With r²SCAN+rVV10, we obtain for MoMnAs(110) [#216] (5.9 Å slab) (remark: doubtful) a work function of 4.41 eV. With DFT-r2SCAN, we obtain for Cr4AuGaC2(11-20) [#187] (7.1 Å slab) (remark: doubtful) a work function of 4.11 eV. With SOGGA, we obtain for a (100)-oriented film of LaNiCuSi2 (ca. 8 Å thick, in the ordered crystal's own setting, outermost Cu sites occupied by Ag) a work function of 4.01 eV. Calculations on a (001)-oriented film of Fe2PdNi6 (approximately 7 Å thick, indexed in the unit cell of the ordered structure) with DFT (LDA) yield a work function of 4.29 eV. With r²SCAN+D3(BJ)-ATM+SOC, we obtain for Hf2TiMoN2(010) [#38] (7.5 Å slab) a work function of 3.80 eV. With DFT-r2SCAN, we obtain for L10 NbIr(101) (6.9 Å slab) (remark: doubtful: the cells may differ in a second way, such as a distortion that only some of them made, so their differences needn't come from the stated change) a work function of 4.42 eV. Calculations on TaNi3(0001) [#166] (6.4 Å slab) with SCAN+rVV10 yield a work function of 5.07 eV. Calculations on Pd8SnAs2(100) [#2] (4.5 Å slab) with rev-vdW-DF2 yield a work function of 4.89 eV. Calculations on CrIr2Pd(11-20) [#166] (5.4 Å slab) with DFT-PBEsol yield a work function of 5.04 eV. Calculations on Ni3Sn(100) [#139] (7.5 Å slab) with DFT-PBEsol yield a work function of 4.72 eV. Calculations on a (110) film of La5AgZn4 (about 8 Å thick) with DFT-PBEsol yield a work function of 3.18 eV. With DFT-HSE06, we obtain for Si4C(11-20) [#166] (5.2 Å slab) a work function of 4.95 eV. With DFT-r2SCAN, we obtain for the (010) surface of Co3Si [Cmcm] (7.3 Å film) a work function of 4.77 eV. With r²SCAN+rVV10, we obtain for the (10-10) surface of Ca2Cu3Zn [P63/mmc] (13.8 Å film) a work function of 2.64 eV. With DFT-HSE06, we obtain for Y2RuCo(110) [#225] (7.1 Å slab) (remark: doubtful) a work function of 3.49 eV. With DFT-HSE06, we obtain for La3Au2Si4(001) [#12] (8.3 Å slab) a work function of 3.91 eV. Calculations on a (100)-oriented film of YNi2Zn4 (ca. 10 Å thick, in the ordered crystal's own setting, outermost Zn sites occupied by Hg) with DFT-HSE06 yield a work function of 4.31 eV. With r²SCAN+D3(BJ), we obtain for Pd5Zn(10-10) [#189] (12.3 Å slab) a work function of 4.65 eV. With DFT-r2SCAN, we obtain for AuCu3(100) [#139] (3.7 Å slab) (remark: doubtful) a work function of 4.86 eV. With DFT-PBEsol, we obtain for RhCo3(110) [#123] (5.4 Å slab) a work function of 4.92 eV. Calculations on IrNiSi(110) [#216] (15.4 Å slab) with r²SCAN+rVV10 yield a work function of 5.12 eV. With DFT-PBEsol, we obtain for V3Ru4Zn(11-20) [#166] (4.2 Å slab) a work function of 4.81 eV. With MS-B86bl, we obtain for Y3NiGa3Si2(10-10) [#189] (11.8 Å slab) a work function of 2.90 eV. With DFT-PBEsol, we obtain for the (101) surface of MnCo5Ga4 [P4/mmm] (11.1 Å film) a work function of 4.13 eV. Calculations on Ru3Ir(11-20) [#187] (8.1 Å slab) with OFR2 yield a work function of 4.52 eV. With DFT (LDA), we obtain for a (0001)-oriented film of Pd3Ni (approximately 9 Å thick, with Pt on the outermost Pd sites) a work function of 5.80 eV. With DFT-PBEsol, we obtain for NpAs(001) [#225] (11.4 Å slab) a work function of 3.85 eV. With DFT-PBEsol, we obtain for PtNi2(010) [#63] (11.0 Å slab) a work function of 5.41 eV. Calculations on Sc3SiN(100) [#127] (12.1 Å slab) with BEEF-vdW yield a work function of 2.82 eV. Calculations on the (11-20) surface of Co2MoSi3 [R3m] (7.6 Å film) with DFT-r2SCAN yield a work function of 4.69 eV. Calculations on a (010) film of TiPt2 (about 8 Å thick, with Pd for the outermost Pt) with DFT-HSE06 yield a work function of 4.19 eV. With DFT-r2SCAN, we obtain for Sc4ZrRh(110) [#12] (12.6 Å slab) a work function of 3.02 eV.